## K3Sc3PaS8 in R-3m
r²SCAN+rVV10 results
nearest-neighbour Sc–S distance: 2.61 Å
nearest-neighbour Pa–S distance: 2.71 Å
nearest-neighbour K–S distance: 3.16 Å

## KAuBr2Cl2 in C2/c
r²SCAN+rVV10 results
46 component of the elastic stiffness tensor in Voigt notation: -4.4 GPa

## La2PS in P4/mmm
r²SCAN+rVV10 results
cell volume per atom: 26 Å³/atom

## C13H13NO2 in Cc
r²SCAN+rVV10 results
hole effective mass at 8° from [101]: 7.3 m_0
hole effective mass at 4° from [10−1]: 22 m_0

## ordered NiIn0.5Ga0.5 in P6_3/mmc
r2SCAN results
calculated bandgap energy: 0.0 eV

## Sc2Pd2Zn3 in C2/m
r2SCAN results
remark: metallic, and in good metals electrons carry most of the heat
B/G ratio: 2.96
longitudinal sound velocity vL: 4.73 km s⁻¹
vt: 2.28 km s⁻¹
mean acoustic wave velocity: 2.57 km s⁻¹
Debye temperature TD: 299 K
minimum lattice thermal conductivity κ_min: 0.79 W/mK

## CaPb2O2Br2 in C2/m
r²SCAN+rVV10 results
cell volume per atom: 24 Å³/atom

## Y4RhZn3 in P4/mmm
r2SCAN results
reflectance at 450 nm: 44 %
reflectance at 550 nm: 45 %
reflectance at 633 nm: 52 %
reflectance at 650 nm: 54 %

## BaNi(PO4)2 in C2/m
r²SCAN+U results
CBM effective mass: 2.40 m_0

## Sc4Ni2RuGa in R-3m
r2SCAN results
ħω_p (intraband, unscreened): 3.97 eV
minimum principal-axis bare plasma energy ħω_p,min: 3.88 eV
lowest plasmon energy: 13.59 eV
opaque-surface solar absorptance α_sol: 44 %
visible light transmittance of a 10 nm film: 34 %
width of the photon-energy range with hyperbolic dispersion: 0.00 eV

## Y4SiSe3 in Cmmm
r2SCAN results
product of resistivity and electron mean free path along the least favourable axis: 21.5 ×10⁻¹⁶ Ω m²

## La2Pd6Ge in C2/m
r2SCAN results
CIELAB lightness: 75
a* (CIELAB colour): 3
color parameter b*: 2
chroma in the CIE L*a*b* colour space: 4

## TiMo2S4 in C2/m
r2SCAN results
cell volume per atom: 17 Å³/atom

## La6RhIrIn2 in R-3
r2SCAN results
cell volume per atom: 33 Å³/atom

## YbPo in Fm-3m
r²SCAN+rVV10 results
11 component of the elastic stiffness tensor in Voigt notation: 104 GPa
12 component of the elastic stiffness tensor in Voigt notation: 7.3 GPa
44 component of the elastic stiffness tensor in Voigt notation: 18.5 GPa

## BaNiAl in P2_13
r2SCAN results
cell volume per atom: 25 Å³/atom